First-principles data

Compound, System, Method, Remark, Result
Ru(0001) with one hcp-bound O atom per four top-layer Ru atoms (2×2 periodicity), "C atom (bonded to 3 H and C) of intact adsorbed HNEtMe, surface concentration Γ = 0.99 nm⁻²", r²SCAN ΔSCF on r²SCAN+rVV10 geometries, not checked against measurements, "initial-state part of the C 1s shift (relative to C bonded to 3 H and C in gaseous HNEtMe, after adding the adsorbate-free surface's work function) 1.45 eV"
"bare cubic TaN(100), distorted", "C atom (bonded to 2 H and 2 C; 2.7 Å above the adsorbate-free surface's top heavy atom) of intact adsorbed BuSH, coverage 0.65 per nm²", r²SCAN ΔSCF on r²SCAN+rVV10 geometries, "not checked against measurements; the thin slab distorts; the surface is metastable, as it has a lower form; the slab is probably too thin, so it may be 0.4 eV off", "initial-state part of the C 1s shift (relative to C bonded to 2 H and 2 C in gaseous BuSH, 1.52 and 1.53 Å from its heavy neighbours, after adding the adsorbate-free surface's work function) 1.14 eV"